ωB97X-D3(BJ) gives gaseous SiCl3(hfac)⁻ (doublet, anion of: trichloro(hexafluoroacetylacetonato)silane) a narrowest Cl–Si–O angle of 86 °, a maximum bond angle θ(Cl-Si-O) of 177 ° and a θ_O-Si-O of 93 °.